Simulation summary

Formula & Case & Theory & Remark & d(Ru–C) at the transition state for the bond being cleaved [angstrom] & Rigid-slab imaginary frequency at the first-order saddle point, given as a positive number [cm⁻¹] & Q_ads^TS (Bader, net) [e] & ZPE correction to Ea,fwd [eV] \\
\hline
reaction RuCp2* → Ru(Cp)* + (Cp)* on Ru(0001) precovered with 7.5 CO per nm² & slab cell with a surface area of 1.59 nm² & rev-vdW-DF2 & DFT didn't follow the whole path & 2.19 & 82 & 0.35 & -0.06 \\